Calculated properties

1. the reaction Mo(C6H6)* → Mo* + C6H6* on Mo(110) precovered with 10.7 O per nm², 1.12 nm² cell: rev-vdW-DF2 (remark: this method puts whole depositions too far uphill; the layer rearranges into a higher form than its reference, and a lower one may exist; the layer has a lower arrangement that the search missed) energy of reaction with all species adsorbed separately 0.84 eV
2. c-[C(CHCH)CHCHCHCHCH]* + O* → c-[C(CHC)CHCHCHCHCH]* + OH* on Ru(0001): rev-vdW-DF2 (remark: not checked against measurements) energy of reaction with all species adsorbed separately 0.47 eV
3. amorphous SiO2 surface with 1.4 free OH/nm², etch step (*O)3SiF + HCl(g) → (*O)2SiClF + *OH (HCl breaking the Si-O back bond), at the Si that starts bonded to F at 1.58, O at 1.63, O at 1.63 and O at 1.65 Å, whose 1.65 Å bond breaks, 1.45 nm² cell: RPBE//r2SCAN+rVV10 (remark: not checked against measurements; one patch of a glass that a learned potential made; one site of one small amorphous model; other bonds change too; the surface is metastable, as it has a lower form) energy of reaction (infinitely separated reactants to product) -0.89 eV